Simulation summary

Compound; Symmetry; Functional; Result
Ir3NpK2O12; R-3m; DFT (r2SCAN); "mean net atomic charge of K from Bader analysis 0.92 e; mean net atomic charge of Np from Bader analysis 2.82 e; mean net atomic charge of Ir from Bader analysis 2.22 e; mean net atomic charge of O from Bader analysis -0.94 e"
BeZnSe2; P3m1; DFT (r2SCAN); "mean net atomic charge of Zn from Bader analysis 0.82 e; mean net atomic charge of Be from Bader analysis 1.64 e; mean net atomic charge of Se from Bader analysis -1.23 e"
ZnNi2Mg; Fm-3m; DFT (r2SCAN); "mean net atomic charge of Mg from Bader analysis 1.58 e; mean net atomic charge of Ni from Bader analysis -0.75 e; mean net atomic charge of Zn from Bader analysis -0.08 e"
PuCdKBr6; P-31c; r2SCAN+U; "mean net atomic charge of K from Bader analysis 0.87 e; mean net atomic charge of Cd from Bader analysis 1.11 e; mean net atomic charge of Pu from Bader analysis 1.97 e; mean net atomic charge of Br from Bader analysis -0.66 e"
ThPdBaSe3; Cmcm; r2SCAN+rVV10; "mean net atomic charge of Ba from Bader analysis 1.44 e; mean net atomic charge of Pd from Bader analysis -0.28 e; mean net atomic charge of Th from Bader analysis 2.16 e; mean net atomic charge of Se from Bader analysis -1.11 e"
AlAu2Mg8; Imm2; DFT (r2SCAN); "mean net atomic charge of Mg from Bader analysis 1.46 e; mean net atomic charge of Au from Bader analysis -4.05 e; mean net atomic charge of Al from Bader analysis -3.55 e"
MgZr2Cu6; P6/mmm; DFT (r2SCAN); "mean net atomic charge of Mg from Bader analysis 1.57 e; mean net atomic charge of Zr from Bader analysis 1.30 e; mean net atomic charge of Cu from Bader analysis -0.70 e"
CuNaC2; P4/mmm; DFT (r2SCAN); "mean net atomic charge of Na from Bader analysis 0.87 e; mean net atomic charge of Cu from Bader analysis 0.43 e; mean net atomic charge of C from Bader analysis -0.65 e"
Bi2InZr6; P-62m; DFT (r2SCAN); "mean net atomic charge of Zr from Bader analysis 0.90 e; mean net atomic charge of In from Bader analysis -1.90 e; mean net atomic charge of Bi from Bader analysis -1.75 e"
GeV4Se4S4; F-43m; DFT (r2SCAN); "mean net atomic charge of Ge from Bader analysis 1.00 e; mean net atomic charge of V from Bader analysis 1.43 e; mean net atomic charge of Se from Bader analysis -0.74 e; mean net atomic charge of S from Bader analysis -0.94 e"
Ag2PdBr8; C2/m; r2SCAN+rVV10; "mean net atomic charge of Ag from Bader analysis 0.54 e; mean net atomic charge of Pd from Bader analysis 0.71 e; mean net atomic charge of Br from Bader analysis -0.22 e"
Zn7CuNi4; P-1; DFT (r2SCAN); "mean net atomic charge of Ni from Bader analysis -0.25 e; mean net atomic charge of Cu from Bader analysis -0.16 e; mean net atomic charge of Zn from Bader analysis 0.17 e"
C11H9AuCl3N; P-1; r2SCAN+rVV10; "mean net atomic charge of N from Bader analysis -1.25 e; mean net atomic charge of H from Bader analysis 0.09 e; mean net atomic charge of Au from Bader analysis 0.89 e; mean net atomic charge of C from Bader analysis 0.07 e; mean net atomic charge of Cl from Bader analysis -0.42 e"
Sr2La4As3N2; I4/mmm; r2SCAN+rVV10; "mean net atomic charge of Sr from Bader analysis 1.44 e; mean net atomic charge of La from Bader analysis 1.60 e; mean net atomic charge of As from Bader analysis -1.89 e; mean net atomic charge of N from Bader analysis -1.79 e"
Zn2Pt2Ti; C2/m; DFT (r2SCAN); "mean net atomic charge of Ti from Bader analysis 1.55 e; mean net atomic charge of Pt from Bader analysis -1.09 e; mean net atomic charge of Zn from Bader analysis 0.31 e"
Zn9Cu2Sr; I41/amd; DFT (r2SCAN); "mean net atomic charge of Sr from Bader analysis 1.35 e; mean net atomic charge of Cu from Bader analysis -0.37 e; mean net atomic charge of Zn from Bader analysis -0.07 e"
Mo5WV2Ta; Cmc21; DFT (r2SCAN); "mean net atomic charge of Ta from Bader analysis 0.29 e; mean net atomic charge of V from Bader analysis 0.63 e; mean net atomic charge of W from Bader analysis -0.50 e; mean net atomic charge of Mo from Bader analysis -0.21 e"
VMnTlF6; C2; r2SCAN+U; "mean net atomic charge of Tl from Bader analysis 0.93 e; mean net atomic charge of Mn from Bader analysis 1.65 e; mean net atomic charge of V from Bader analysis 2.11 e; mean net atomic charge of F from Bader analysis -0.78 e"
Zn2SrAs2; P-3m1; DFT (r2SCAN); "mean net atomic charge of Sr from Bader analysis 1.43 e; mean net atomic charge of Zn from Bader analysis 0.56 e; mean net atomic charge of As from Bader analysis -1.27 e"
Ga6Ag3Mg; Cmc21; DFT (r2SCAN); "mean net atomic charge of Mg from Bader analysis 1.55 e; mean net atomic charge of Ag from Bader analysis -0.44 e; mean net atomic charge of Ga from Bader analysis -0.04 e"
InAuMg6; P-6m2; DFT (r2SCAN); "mean net atomic charge of Mg from Bader analysis 1.32 e; mean net atomic charge of Au from Bader analysis -4.20 e; mean net atomic charge of In from Bader analysis -3.71 e"
FePt (iron platinum); C2/m; DFT (r2SCAN); "mean net atomic charge of Fe from Bader analysis 0.73 e; mean net atomic charge of Pt from Bader analysis -0.73 e"
Ir4MnTi3; P4/mmm; DFT (r2SCAN); "mean net atomic charge of Ti from Bader analysis 1.59 e; mean net atomic charge of Mn from Bader analysis 0.88 e; mean net atomic charge of Ir from Bader analysis -1.41 e"
β-copper divanadate; C2/c; DFT (r2SCAN); "mean net atomic charge of Cu from Bader analysis 1.30 e; mean net atomic charge of V from Bader analysis 2.28 e; mean net atomic charge of O from Bader analysis -1.02 e"